G₀W₀@r2SCAN, before the exciton predicts that calcium oxide (CaO) has a theoretical fundamental gap from G0W0 without electron–hole interaction of 6.45 eV.

G₀W₀@r2SCAN, before the exciton gives LiAl(SO4)2 (C2/m) a theoretical fundamental gap from G0W0 without electron–hole interaction of 9.88 eV.

G₀W₀@r2SCAN, before the exciton gives β-B2O3 (Cmc21) a theoretical fundamental gap from G0W0 without electron–hole interaction of 12.09 eV.

G₀W₀@r2SCAN, before the exciton gives orthorhombic Na3Cs5Br8 (Pmmm, #47) a theoretical fundamental gap from G0W0 without electron–hole interaction of 6.38 eV.

G₀W₀@r2SCAN, before the exciton predicts that elpasolite ScNaCs2Br6 has a theoretical fundamental gap from G0W0 without electron–hole interaction of 6.18 eV.

G₀W₀@r2SCAN, before the exciton predicts that calcite-type gallium borate has a theoretical fundamental gap from G0W0 without electron–hole interaction of 7.27 eV.

G₀W₀@r2SCAN, before the exciton predicts that Li3NbO4 (Pmn21) has a theoretical fundamental gap from G0W0 without electron–hole interaction of 8.15 eV.

G₀W₀@r2SCAN, before the exciton gives NaBaAlH6 (F-43m) a theoretical fundamental gap from G0W0 without electron–hole interaction of 5.20 eV.

G₀W₀@r2SCAN, before the exciton gives monoclinic TaInCl6 (C2/c, #15) a theoretical fundamental gap from G0W0 without electron–hole interaction of 4.04 eV.

G₀W₀@r2SCAN, before the exciton predicts that monoclinic potassium hexachlorotantalate(V) (KTaCl6) (C2/c, #15) has a theoretical fundamental gap from G0W0 without electron–hole interaction of 5.02 eV.

G₀W₀@r2SCAN, before the exciton gives cubic titanium pyrophosphate (Pa-3, #205) a theoretical fundamental gap from G0W0 without electron–hole interaction of 5.48 eV.

G₀W₀@r2SCAN, before the exciton predicts that wakefieldite (yttrium orthovanadate) has a theoretical fundamental gap from G0W0 without electron–hole interaction of 5.16 eV.

G₀W₀@r2SCAN, before the exciton gives tetragonal Ti2LaKO6 (P4/mmm, #123) a theoretical fundamental gap from G0W0 without electron–hole interaction of 3.50 eV.

G₀W₀@r2SCAN, before the exciton gives tetragonal CsHBr2 (I4/mcm, #140) a theoretical fundamental gap from G0W0 without electron–hole interaction of 7.36 eV.

G₀W₀@r2SCAN, before the exciton predicts that monoclinic Ca3P3N7 (P2/c, #13) has a theoretical fundamental gap from G0W0 without electron–hole interaction of 5.46 eV.

G₀W₀@r2SCAN, before the exciton predicts that monoclinic zinc metaphosphate (ZnP2O6) (C2, #5) has a theoretical fundamental gap from G0W0 without electron–hole interaction of 8.47 eV.